{"compound": "cubic Hg₃Sb₄Sc₂", "space_group": "P-43m", "system": "ε = +3.6% along [110], all other strain components zero", "method": "revTPSS", "remark": "doubtful: the gap is so narrow that the bands may be inverted", "hole mass (harmonic mean over directions) [m_e]": 0.123}
{"compound": "orthorhombic AgAl₄Au₃O₈", "space_group": "Imm2", "method": "PBEsol", "energy of formation [eV/atom]": -2.01}
{"compound": "tetragonal In₃KSb₂Te₂", "space_group": "P-4m2", "method": "SCAN+rVV10", "remark": "doubtful: the gap is so narrow that the bands may be inverted", "mean electron mass [m_e]": 0.05}
{"compound": "tetragonal HfPd₉Sn₂", "space_group": "P4/mmm", "method": "PET-MAD-S 1.6 (machine-learned potential)", "bulk modulus [GPa]": 144}
{"compound": "hexagonal AlTaZr", "space_group": "P6₃/mmc", "method": "r²SCAN", "volume [Å³/atom]": 18.6}
{"compound": "FeGa2S4", "space_group": "P-3m1", "system": "spins alternating (10-10) planes", "method": "SOGGA11", "net moment [μB/atom]": 0.00}
{"compound": "cubic Ca₂InO₆W", "space_group": "Fm-3m", "system": "external pressure of 8 GPa", "method": "MACE-MPA-0 (machine-learned potential)", "volume [Å³/atom]": 13.0}
{"compound": "tetragonal Ag₄AuSc₅", "space_group": "P4/mmm", "method": "MS1", "density of states within about 0.2 eV of the Fermi level [states/eV per atom]": 0.691}
{"compound": "RbKS5", "space_group": "Cm", "method": "MACE-MPA-0 (machine-learned potential)", "lowest optical phonon at the zone centre (negative if imaginary) [cm⁻¹]": 38.68}
{"compound": "GeTiO3", "space_group": "Amm2", "method": "r²SCAN", "calculated band gap [eV]": 2.17}
{"compound": "orthorhombic HfNi₄Si₄V", "space_group": "Cmmm", "method": "PBEsol", "energy of formation [eV/atom]": -0.62}
{"compound": "TaMo2Si3C6", "space_group": "P3m1", "method": "TASK", "density of states within about 0.4 eV of the Fermi level [states/eV per atom]": 0.377}
{"compound": "tetragonal Ga₂GeMn₅", "space_group": "I-4m2", "system": "-1% equibiaxial strain in (001)", "method": "PBEsol", "remark": "not the ground state", "lattice constant a [Å]": 3.676, "lattice constant c [Å]": 14.34, "density [g/cm³]": 8.339, "mean distance to the nearest neighbour [Å]": 2.550, "shortest distance from Mn to its first shell of neighbours [Å]": 2.537, "longest distance from Mn to its first shell of neighbours [Å]": 2.607}
{"compound": "rhombohedral CoCuSn₆", "space_group": "R-3", "method": "HSE06", "lowest optical phonon at the zone centre (negative if imaginary) [cm⁻¹]": 30.22}
{"compound": "tetragonal CaO₅Sr₄", "space_group": "I4/m", "method": "PBEsol", "energy of formation [eV/atom]": -2.86}
{"compound": "rhombohedral Ca₄GeNi₄Si₃", "space_group": "R3", "system": "+3% equibiaxial strain in (0001)", "method": "SevenNet-0 (machine-learned potential)", "volume [Å³/atom]": 20.1}
{"compound": "Ba3Ga2O6", "space_group": "I4/mmm", "system": "at 10 GPa", "method": "r²SCAN", "lattice constant a [Å]": 3.873, "lattice constant c [Å]": 21.03, "density [g/cm³]": 6.816, "mean distance to the nearest neighbour [Å]": 2.111, "shortest distance from Ba to its first shell of neighbours [Å]": 2.602, "longest distance from Ba to its first shell of neighbours [Å]": 2.804}
{"compound": "In3Ga2BAs6", "space_group": "P3m1", "method": "GFN1-xTB (tight binding)", "lowest optical phonon at the zone centre (negative if imaginary) [cm⁻¹]": -34.16}
{"compound": "tetragonal Bi₂O₉PbTa₂", "space_group": "I4/mmm", "method": "r²SCAN", "volume [Å³/atom]": 13.6}
{"compound": "ZrNiGe", "space_group": "Pnma", "system": "+3% uniaxial strain along [100], other dimensions held", "method": "r²SCAN", "mean distance to the nearest neighbour [Å]": 2.538, "shortest distance from Ni to its first shell of neighbours [Å]": 2.416, "longest distance from Ni to its first shell of neighbours [Å]": 3.195}
{"compound": "hexagonal Co₇Pd", "space_group": "P-6m2", "method": "vdW-DF-cx", "net moment [μB/atom]": 1.46}
{"compound": "CaTaNO2", "space_group": "I4/mcm", "method": "PET-OMat-S (machine-learned potential)", "remark": "without LO-TO splitting", "top optical phonon [cm-1]": 910}
{"compound": "orthorhombic CO₂", "space_group": "Pbcn", "system": "external pressure of 2 GPa", "method": "vdW-DF3-opt2", "lowest optical phonon at the zone centre (negative if imaginary) [cm⁻¹]": -32.83}
{"compound": "tetragonal In₄La₂RhSi₂", "space_group": "I4/mmm", "method": "PBEsol", "density of states within about 0.2 eV of the Fermi level [states/eV per atom]": 0.445, "shear modulus (Hill average) [GPa]": 44.59, "Young's modulus (Hill average) [GPa]": 112.6, "elastic constant C11 [GPa]": 132.0, "elastic constant C12 [GPa]": 47.56, "elastic constant C13 [GPa]": 48.25}